First-principles data

r²SCAN predicts that Zr₃Pd on top of a-HfO₂ (remark: a learned potential made the glass; this method failed a lab check: effective work function on HfO₂) has an effective work function of 3.491 eV. r²SCAN predicts that crystalline W3MoC4 on amorphous ZrO2 with 4.5 O/nm² between them (remark: a learned potential made the glass; this method failed its lab check) has an effective work function of 5.068 eV. r²SCAN predicts that Mo₃W on top of a-HfO₂ (remark: a learned potential made the glass; this method failed a lab check: effective work function on HfO₂) has an effective work function of 3.873 eV. r²SCAN predicts that largely disordered AgZr on amorphous Al2O3 with 2 O/nm² between them (remark: a learned potential made the glass; this method failed its lab check) has an effective work function of 4.071 eV. r²SCAN predicts that Mn₃Ta on top of a-Al₂O₃ (remark: a learned potential made the glass; this method failed a lab check: effective work function on HfO₂) has an effective work function of 3.847 eV. r²SCAN gives crystalline Hf3Ta on amorphous ZrO2 (remark: a learned potential made the glass; this method failed its lab check) an effective work function of 3.495 eV. r²SCAN predicts that crystalline NbZrC₂ on top of a-ZrO₂ (remark: a learned potential made the glass; this method failed its lab check) has an effective work function of 3.918 eV. r²SCAN predicts that crystalline HfAlN2 on amorphous HfO2 with 7 O/nm² between them (remark: a learned potential made the glass; this method failed its lab check) has an effective work function of 5.558 eV.